Computed values

Q: What does HSE03 give for GaAl2Fe9 (#164)?
A: The theoretical band gap is 0.0 eV.

Q: What does HSE06 give for OsSr2H6 (#225)?
A: The theoretical band gap is 3.7 eV.

Task: estimate the HSE06 result for Al3CuCo2(110) surface (#123) (film 4.0 angstroms in thickness).
Answer: theoretical band gap 0.0 eV

Task: estimate the LDA result for the (100) surface of LaGaAl3 (I4mm) (6.4 Å film).
Answer: theoretical band gap 0.0 eV